Calculations on Ba3 In1 P4 W1 [P21/c, No. 14] with r²SCAN yield a formation energy of -0.93 eV per atom.